Pt3Se8 (R-3) by DFT (PBEsol) => formation enthalpy -0.24 eV atom⁻¹